DFT results

| formula | symmetry | case | functional | remark | result |
|---|---|---|---|---|---|
| Ti5SiCN3 | Imm2, #44 | - | DFT-PBEsol | - | average distance from Si to its 6 nearest neighbors 2.369 angstrom |
| In3Al2GaAs3Sb3 | P31m, #157 | - | SevenNet-l3i5 (machine-learned potential) | - | average volume per atom 29.8 A^3/atom |
| V4Mo3 | R-3m, #166 | Ti substitutional on vanadium (site 1 of 2), 1 in 16 | DFT-PBEsol | - | substitution energy E_sub 0.22 eV |
| La2CrO6 | C2/c, #15 | (001) surface, 12.0 Å film | optB88-vdW | - | ionisation energy 5.25 eV |
| In2Ga4AsSb5 | P3m1, #156 | Sn substitutional on Sb (site 3 of 5), 1 in 15 | DFT (r2SCAN) | doubtful: the moment doesn't fit the electron count, so bands are partly filled on this k-mesh | computed HOMO-LUMO energy gap ΔEHL 0.000 eV |
| NbMo5 | C2/m, #12 | (010) surface, 8.9 Å film | r2SCAN+SOC | - | work function 4.56 eV |
| YTlSSe | P63mc, #186 | (11-20) surface, 4.0 Å film | hybrid DFT (HSE06) | - | computed electronic band gap 3.37 eV |
| Pd5Se2 | P-1, #2 | I substitutional on Se, 1 in 8 | DFT (r2SCAN) | - | density of states N(E) averaged over approximately EF ± 0.4 eV 0.599 states/eV per atom |
| TlCuHfSe3 | Cmcm, #63 | neutral native Hf interstitial, 36-atom cell, from the pure elements | MACE-MPA-0 (machine-learned potential) | - | formation energy -0.13 eV |
| Pt5NiGeSi2 | I-4m2, #119 | (100) surface, 3.9 Å film | DFT (r2SCAN) | - | density of states N(E) averaged over approximately EF ± 0.2 eV 0.405 states/eV per atom |
| CaIrP | P213, #198 | - | PET-MAD-S 1.6 (machine-learned potential) | - | longitudinal acoustic velocity (polycrystalline average) 4.356 km/s; speed of sound (shear waves, polycrystal) 1.766 km/s; θD from elastic constants 220.6 K |
| CaMgSbI | R-3m, #166 | nanosheet, 1 layer | HSE12+SOC | - | electron affinity χ 3.39 eV |
| ScAlGe | P4/nmm, #129 | (100) surface, 11.6 Å film | r2SCAN+SOC | - | work function 3.85 eV |
| Nb2WReSe8 | Pmm2, #25 | - | PBEsol+DMFT | - | long-time d-shell moment in the paramagnet (maximum over sites) 0.244 μ_B; highest instantaneous on-site magnetic moment of the d electrons 1.712 μ_B |
| ZrTi3Ge2 | I4mm, #107 | (100) surface, 7.4 Å film | r2SCAN+SOC | doubtful: it includes the strain energy of another functional's geometry | surface energy per unit area 2.14 J/m² |
| Zr4ZnGa | I422, #97 | neutral native Zr interstitial, 24-atom cell | DFT-PBEsol | - | density of states N(E) averaged over approximately EF ± 0.4 eV 0.854 states/eV per atom |